Compound  System  Theory  Remark  Cobalt 2p3/2 core-electron binding energy shift (ΔCEBE) from the same level in the substrate [eV]  Co 2p3/2 core-level shift excluding final-state screening, relative to the same line of the substrate [eV]  Final-state component of the Co 2p3/2 CLS (referenced to the substrate line) [eV]
bare Co(0001)  surface Co atom (bonded to 9 Co, and to C and 2 Co of the adsorbate; 0.1 Å above the adsorbate-free surface's top heavy atom) beside the adsorbed product of the step CCTBA → CO* + C11H10Co2O5* (CCTBA dissociates at its Co-C bond), coverage 1.19 per nm²  r2SCAN ΔSCF on r2SCAN+rVV10 geometries  its lab check passed, but had no case like this; the product may have lower forms; about the mean of a spin-split line  -0.03  0.00  -0.03